| formula | case | theory | remark | log₁₀ of the equilibrium fractional surface coverage of the undissociated molecule at 250 °C, reactions excluded |
|---|---|---|---|---|
| non-crystalline SiO2 with 4.1 surface OH groups per square nanometer | diethylzinc adsorbed on a full inhibitor layer of (dimethylamino)trimethylsilane (bound by SiMe3(NMe2) + H* → SiC3H9* + C2H7N; 2.8 per nm²), less one molecule per cell,, 1.45 nm² periodic slab, gas held at 10 Pa | transition-state theory on HSE06-D3(BJ)//r²SCAN+rVV10 | not checked against measurements; one patch of a glass that a learned potential made; the slab has a lower form; with estimated vibrations | -6.3 |